compound; system; functional; remark; result
gaseous Fe(CO)4(CNMe); name: tetracarbonyl(methyl isocyanide)iron; ωB97X-D3(BJ); -; "shortest centre–ligand Fe–C bond distance 1.800 Å; maximum Fe–C distance (central atom to ligand) 1.873 Å; minimum bond angle θ(C–Fe–C) 89 deg; largest angle subtended at Fe by two C atoms 180 deg"
gaseous Fe(C2H4)(CO)3⁺; quartet, cation of: tricarbonyl(ethylene)iron; ωB97X-D3(BJ); a ground state's spin is unsure; "shortest centre–ligand Fe–C bond distance 2.019 Å; maximum Fe–C distance (central atom to ligand) 2.296 Å; minimum bond angle θ(C–Fe–C) 108 deg; largest angle subtended at Fe by two C atoms 109 deg; smallest C-Fe-C2H4 angle 109 degrees; largest C-Fe-C2H4 angle 113 degrees"
gaseous Fe(allyl)2; -; PBE0-D3(BJ); -; "shortest center-to-ligand Fe-C distance 2.005 Å; longest Fe–C distance from central atom to ligand 2.049 Å; IAO net atomic charge on the central iron atom 0.99 e; QTAIM charge on the central Fe 0.88 e"
gaseous FeCp(OH); name: (cyclopentadienyl)(hydroxo)iron; ωB97X-D3(BJ); -; "shortest centre–ligand Fe–C bond distance 2.233 Å; maximum Fe–C distance (central atom to ligand) 2.328 Å; Fe-O internuclear distance 1.804 Å; angle subtended at Fe by the cyclopentadienyl ring centre and the O atom 174 deg"
gaseous FeCpH(CO)⁺; quartet, rearranged, cation of: carbonyl(cyclopentadienyl)hydridoiron; ωB97X-D3(BJ); -; "shortest iron–carbon distance 1.922 Å; shortest iron–hydrogen distance 2.528 Å"
gaseous Fe(CO)3(NH3)⁻; doublet, anion of: amminetricarbonyliron; ωB97X-D3(BJ); -; "shortest centre–ligand Fe–C bond distance 1.759 Å; maximum Fe–C distance (central atom to ligand) 1.769 Å; Fe-N internuclear distance 2.139 Å; minimum bond angle θ(C–Fe–C) 98 deg; largest angle subtended at Fe by two C atoms 118 deg; minimum C-Fe-N angle 111 deg"
gaseous Fe(C2H4)(CO)4; -; PBE0-D3(BJ); -; "shortest center-to-ligand Fe-C distance 1.773 Å; longest Fe–C distance from central atom to ligand 2.091 Å; IAO net atomic charge on the central iron atom 0.57 e; QTAIM charge on the central Fe 0.74 e"
gaseous Fe(C6H6)(cod); cod: 1,5-cyclooctadiene; PBE0-D3(BJ); -; "shortest center-to-ligand Fe-C distance 2.037 Å; longest Fe–C distance from central atom to ligand 2.092 Å; IAO net atomic charge on the central iron atom 0.71 e; QTAIM charge on the central Fe 0.72 e"